Computed values

## La3Ni2In3 in C2/m, monoclinic
r2SCAN+DMFT at 600 K with a fixed double counting results
magnetic ions' share of the states at the poorer edge of the gap by DMFT, taken as 0 if there is no gap or a wide band sets it: 0.00 %

## LiCaAlN2 in P21/c
DFT (r2SCAN) results
volume: 11.4 Å³/atom

## MgMnTi2O6 in R3, rhombohedral
G0W0 from HSE06 results
least direct gap within one spin by G0W0 from HSE06: 4.28 eV
splitting of the conduction edge between the spins by G0W0 from HSE06: 0.00 eV
band gap by G0W0 from HSE06: 4.25 eV
splitting of the valence edge between the spins by G0W0 from HSE06: 0.00 eV

## LiCaFeN2 in P21/c, monoclinic
DFT (r2SCAN) results
formation energy: -0.76 eV/atom

## La3SiTe2 in Fddd, orthorhombic, (103) slab
r2SCAN+rVV10 results
surface energy: 0.69 J/m2

## CaLaFeTaO6 in Pc, monoclinic
the RPA on the spins' coupling (on r2SCAN+U's orbitals) results
remark: too small to rank the orders
lead of parallel spins by the RPA: -3 meV per magnetic atom

## AgCuZnGeTe4 in I-4, (101) surface
r2SCAN+rVV10 results
surface energy: 0.49 J/m2

## Pt5InAs in P4/mmm
r2SCAN with spin-orbit coupling results
inversion energy by r2SCAN (negative if inverted): -2.48 eV

## PdAu3 in I4/mmm, tetragonal
DFT (r2SCAN) results
density: 17.21 g/cm³
energy above competing phases: -1 meV/atom
cohesive energy: 3.68 eV/atom
states at Fermi level: 0.30 per eV per atom

## CuGeAsSe in R3m, rhombohedral
DFT (r2SCAN) results
formation energy: -0.19 eV/atom

## GaAl2As3 in Cc, (13-3) surface
DFT (r2SCAN) results
surface energy: 0.82 J/m2

## HfWO4 in Cmmm, orthorhombic, (130) slab
DFT (r2SCAN) results
surface energy: 1.42 J/m2